Calculations on a vacancy of Si next to interstitial H in diamond cubic Si (Fd-3m) (in its lowest form at each charge) with HSE06 (remark: the spin is unsure) yield a transition level ε(0/-1) measured from the VBM of 0.80 eV, a d(E_T − E_V)/dp, 0/-1 level of 12 meV/GPa and a pressure coefficient of E_C − ε(0/-1) of -30 meV/GPa.
Calculations on polar orthorhombic (Pca21) HfO2 with Al on 12.5% of the cation sites, Ge on 6.25% of the cation sites and compensating vacancies on 3.12% of the O sites (stress-free, one quasi-random Hf26Al4Ge2O62 cell, lowest unconstrained path found for polarization reversal in 32 formula units) with HSE06 on r2SCAN+rVV10 geometries (remark: not checked against measurements; the polar phase is strongly distorted) yield an energy barrier for polarization reversal of 23.1 meV per formula unit.
With RPBE//r2SCAN+rVV10, we obtain for the reaction OctPO3H2 → C8H18O3P* + H* (by O-H scission, with the H going to the surface's N; OctPO3H2 = octylphosphonic acid) on clean TiN(100) (lateral cell area: 1.78 nm²) (remark: not checked against measurements) an adsorbed-product state energy with respect to the isolated reactants of -0.30 eV.
With detailed balance with unit sticking on rev-vdW-DF2, we obtain for cyclo[C(CH2CH3)(SiH3)CHCHCHCH]* on Ni/Si-terminated NiSi(111) (remark: this method missed its lab check on binding energies; some starts fell apart, so it may be short-lived) a log10 k_des(200 °C) in s⁻¹ of 1.2, a log10 k_des(300 °C) in s⁻¹ of 4.4 and a log10 k_des(400 °C) in s⁻¹ of 6.7.
Calculations on an ordered monolayer of the phosphonic acid C11H25O3P (R-PO(OH)2 → RPO3H* + H*, R = undecyl, H* on a surface anion) on bare α-Al2O3(0001) (5.11 molecules per nm², 1 per cell) with BEEF-vdW on rev-vdW-DF2 geometries (remark: not checked against measurements; protons moved, so the layer isn't quite the equation's product; includes a rearrangement of the surface) yield a ΔE_rxn per molecule (vs uncoated surface + gas, negative if favourable) of -3.34 eV.
With CCSD(T)//ωB97X-D3(BJ), we obtain for the dissociative attachment process e + GeH4 → H⁻ + GeH3 in the gas phase (remark: not checked against measurements) a thermodynamic threshold (T = 0 K) of 2.88 eV.
With HSE06, we obtain for manganese substituting for silicon in 4H-SiC (4H polytype, charge -1, spin 2, on the quasi-cubic site of Si, about Cs symmetry, nucleus: Si with 4 C at 1.83 to 1.90 Å, 3.09 Å from the atom with the most spin, mean of 2 alike, the lower in isotropic coupling's size of 2 such) a net unpaired spin inside the atomic Voronoi polyhedron of 0.019 electrons, an integrated s spin density inside the atomic PAW sphere of 0.003 electrons, an integrated p spin density inside the atomic PAW sphere of 0.003 electrons and a d-orbital spin population in the atom's PAW sphere of 0.004 electrons.
Calculations on an F atom (bonded to Si) of intact adsorbed SiF4 on bare RuAl(110) (coverage 1.00 per nm²) with RPBE ΔSCF on r2SCAN+rVV10 geometries (remark: its lab check passed, but had no case like this; partly dissociated, with a bond stretched by over 18%; at best metastable, as a reacted form is lower) yield a F 1s BE (vs. E_F, one-point calibration to experiment) of 685.49 eV.